Calculated properties

- Pb on B's site in free-standing monolayer h-BN: DFT-HSE06 (remark: such sites, shapes and spins missed their lab check) total spin magnetisation (q = +1) 2 μ_B, d(Pb–N) to the nearest neighbour at q = +1 2.29 angstrom, q_Bader(Pb), charge state +1 1.24 e, total spin magnetisation (q = 0) 1 μ_B, d(Pb–N) to the nearest neighbour at q = 0 2.20 angstrom, q_Bader(Pb), charge state 0 1.16 e
- a (001) superlattice of anatase TiO2 and HfO2, 2 and 2 cation planes in turn, stress-free, space group P21/m, the ideal anatase cell's axes a ≤ b: DFT-PBEsol (remark: the same calculation in PBEsol on the r2SCAN+rVV10 structure missed its lab check) ε∞ along a 5.24, ε∞ along b 5.11, high-frequency dielectric constant along c 4.88
- NH2/NH-terminated a-Si3N4 (4.3 NH2 nm⁻², 4.3 NH nm⁻²), etch step (*N)3Si(NH2) + HF(g) → (*N)3SiF + NH3(g) (HF replacing NH2, with a neighbouring group of the surface as the proton's relay), Si site with initial Si-N bond lengths of 1.72, 1.75, 1.77 and 1.77 Å, cleavage of the 1.72 Å bond, 1.16 nm² surface cell: r2SCAN+rVV10 (remark: its edge-sharing tetrahedra may be unusually reactive; one patch of a glass that a learned potential made; one site of one small amorphous model; the surface is metastable, as it has a lower form) E_HOMO of the reacted slab (E_vac = 0, any gas product removed) -4.71 eV, lowest unoccupied energy level of the slab relative to vacuum after the reaction step and removal of any gaseous product -0.86 eV, Δμ⊥ per cell (outward positive, post-step minus pre-step surface, any gas product gone) -0.13 e Å
- ScAl7N8 (Cm), As on N's site, an ordered alloy, on the 2a site with 4 Al neighbours at a mean 1.94 Å, with the pure elements as reservoirs: DFT-HSE06 (remark: an unsure finite-size correction; not checked against measurements) formation energy E_f of the defect with charge +6 for a Fermi level at the top of the valence band -0.54 eV
- sapphire (alumina), substitutional phosphorus on the oxygen site (PO): DFT-r2SCAN no. of unpaired electrons for defect charge +7 0.0, no. of unpaired electrons for defect charge +5 0.0, no. of unpaired electrons for defect charge +4 1, no. of unpaired electrons for defect charge +3 0.0, no. of unpaired electrons for defect charge +1 0.0, no. of unpaired electrons for defect charge 0 1
- AuCd-type MoIr, lattice parameters b < a < c: RPBE + Boltzmann transport with electron-phonon scattering (remark: the same calculation in r2SCAN missed its lab check on Hall coefficients for a constant mean free path) ordinary RH (B ∥ a, B → 0, 295 K) 2.79 ×10⁻¹⁰ m³/C, ordinary RH at 295 K (H ∥ b, low-field limit, negative if electron-like) 3.58 ×10⁻¹⁰ m³/C, normal Hall coefficient at 295 K in a weak magnetic field parallel to c (negative for n-type conduction) 2.02 ×10⁻¹⁰ m³/C, direction-averaged ordinary low-field Hall coefficient RH at 295 K (negative for electrons) 2.80 ×10⁻¹⁰ m³/C, phonon-limited Hall mobility at 295 K from direction-averaged transport coefficients 24 cm² V⁻¹ s⁻¹
- InGaZnO4 (amorphous), Ga atom (bonded to 4 O; 3.07 Å from the defect) at interstitial H (charge -1; as H on metal; nearest metals Ga at 1.7 Å, Zn at 1.7 Å, Zn at 2.8 Å, Ga at 3.1 Å and Zn at 3.2 Å): DFT-r2SCAN (remark: such values missed their lab check; a learned potential made the glass; usually not the lowest form at this charge) ⁷¹Ga quadrupole coupling C_Q (eQV_zz/h) 18.1 MHz, asymmetry ηQ of the quadrupole coupling tensor 0.62
- surface reaction CH3N(CH)CH3_ads → CH3N(C)CH3_ads + H_ads on single-crystal Rh(111): RPBE//rev-vdW-DF2 (remark: not checked against measurements) reaction energy with each species adsorbed separately -0.80 eV
- nitrided SiO2 on the polar faces of 4H-SiC, interstitial O (charge +1; spin moment 1 μB; 0.8 Å into the 4H-SiC from the interface at the C face (000-1) of 4H-SiC; nearest its centre are O at 0.0 Å, C at 1.4 Å and Si at 1.8 Å) in a stack: PBEsol on HSE06 geometries (remark: atoms' shifts narrowly missed their lab check; one small model of the interface; a lower structure may be missing) defect-induced initial-state C 1s CLS of a single atom at 1.4 Å from the centre of the defect 2.00 eV, defect-induced chemical shift of the silicon 2p binding energy (initial state, one atom, lower-valued of 2 environments at 1.8 Å from the defect centre) 1.23 eV, defect-induced ΔEB(Si 2p) (initial state, one atom 1.8 Å from the defect center, higher of 2 distinct values there) 1.34 eV, defect-induced initial-state O 1s CLS of a single atom at 2.3 Å from the centre of the defect 1.39 eV, defect-induced initial-state N 1s CLS of a single atom at 2.6 Å from the centre of the defect 0.47 eV, defect-induced initial-state N 1s CLS of a single atom at 2.7 Å from the centre of the defect 0.50 eV
- an isolated pair of neutral Rb and Ag atoms, lowest electronic state found, relative to the separate atoms: scalar-relativistic Hartree-Fock (remark: not checked against measurements) pair potential V(r) at r = 0.3 Å 10418.3 eV, pair potential V(r) at r = 0.35 Å 7079.6 eV, pair potential V(r) at r = 0.4 Å 5029.3 eV, pair potential V(r) at r = 0.45 Å 3534.5 eV, pair potential V(r) at r = 0.5 Å 2550.4 eV, pair potential V(r) at r = 0.6 Å 1443.9 eV
- sphalerite-type Zn0.67Mg0.33O with Be occupying 16.7% of the cation sublattice, 0 GPa, Zn24Mg16Be8O48 quasirandom supercell, single configuration: r2SCAN+rVV10 effective coordination number around Zn 4.0, mean bond distance of Zn to its bonded neighbours 1.962 angstrom, effective coordination number around Mg 4.0, mean bond distance of Mg to its bonded neighbours 1.955 angstrom, effective coordination number around Be 3.9, mean bond distance of Be to its bonded neighbours 1.697 angstrom
- unimolecular gas-phase decomposition of TiCl3(NSi2H6) to TiCl3 + NSi2H6: PBE0-D3(BJ)//ωB97X-D3(BJ) (remark: not checked against measurements) D_0 3.66 eV
- SiClN(C(CH3)(NCH3))(CH3)(a) fragmentation to SiN(C(CH3)(NCH3))(CH3)(a) + Cl(a) on (111)-oriented NiSi2 with a terminating layer of Si: r2SCAN+rVV10//rev-vdW-DF2 (remark: the same calculation in rev-vdW-DF2 missed its lab check) activation energy (Ea) relative to the adsorbed reactant state 0.62 eV
- the gas-phase dissociation TiCpH⁺ → TiH⁺ + Cp: ωB97M-V//ωB97X-D3(BJ) (remark: not checked against measurements; unsure, as CCSD(T) disagrees) dissociation energy D_0 4.25 eV
- second transition state in the aqueous cleavage of the In-N bond of [In(OH)3-NH2]⁻ (a cluster model of InN in an alkali) by HF, 3 further explicit waters, etchant at 1 mol/L, a path on which the metal first binds the new group; at this point: In-N breaks: B3LYP-D4/C-PCM r(In–N_leaving) 3.190 angstrom, magnitude of the imaginary vibrational frequency 107 cm⁻¹
- perovskite-phase NaNbO3, stress-free, space group Cc: r2SCAN+rVV10 (remark: not checked against measurements; functionals give different space groups) average Na–ligand bond length 2.442 angstrom, shortest bond distance involving sodium 2.357 angstrom, effective number of nearest neighbors around Na 6.3, largest sodium shift from the ideal position 0.37 angstrom, average Nb–ligand bond length 1.959 angstrom, shortest bond distance involving niobium 1.887 angstrom